Computed values

formula	symmetry	system	functional	result
monoclinic FePd3Pt	Cm, No. 8	-	r²SCAN	crystallographic density D_x 12.97 g/cm3; average nearest-neighbor distance ⟨d_NN⟩ 2.712 Å; lattice parameter along the a axis 8.620 Å; lattice constant b 3.887 Å; unit-cell parameter c 6.093 Å; conventional unit-cell parameter β 134.4 deg
orthorhombic FeAl6	Cmcm, No. 63	substitutional Pt impurity at the Fe site (Pt_Fe), 1-in-4 replacement	PET-OMat-S (machine-learned potential)	substitutional energy -0.73 eV
Heusler Co2MnGa	-	substitutional Zn impurity at the Co site (Zn_Co), 1-in-16 replacement	TM	density of states within about 0.4 eV of the Fermi energy 0.551 states/eV per atom; spin polarization near the Fermi level 43.65 %; total spin moment per cell 35.05 μ_B; maximum local spin moment 2.812 μ_B
trigonal RbLiGeF6	P312, No. 149	-	r²SCAN	E_form -2.97 eV atom⁻¹
(11-20)-oriented rhombohedral LaNiCu2 surface	R3m, No. 160	slab thickness = 4.1 Å	r²SCAN	surface energy γ 1.34 J m-2
monoclinic Cd4OSe2S	Pc, No. 7	-	HSE06	theoretical electronic band gap 1.45 eV
Ba3MnNb2O9	P-3m1	neutral O vacancy (next to 1 Mn and 1 Nb), 30-atom cell	r²SCAN	total spin moment per cell 8 μ_B; maximum local spin moment 4.286 μ_B
tetragonal LiCu2AgCl4	I-4, No. 82	-	r²SCAN	hole effective mass m_h* harmonically averaged over directions 2.485 m₀; median optical transition energy E_med 8.707 eV; mixing energy relative to LiAg3Cl4 and LiCu3Cl4 in the I-42m structure 3.666 meV per atom